Calculated properties

HSE06 ΔSCF on r2SCAN+rVV10 geometries run on bare (111) slab of bixbyite-phase Y2O3, surface Y atom (bonded to 5 O, and to F of the adsorbate; 0.9 Å below the adsorbate-free surface's top heavy atom; one of 2 alike) beside reacted MoF6 (split into F5Mo (on O and Y) and F (on Y)), coverage 0.52 × 10¹⁴ cm⁻² (remark: its lab check passed, but had no case like this; its calibration, in a metal, may not carry over; other products may be lower; less sure for a transition metal in a compound) finished: binding energy E_b of the yttrium 3d5/2 level with respect to the vacuum level of the surface without adsorbates (calibrated to one measured line) = 161.24 eV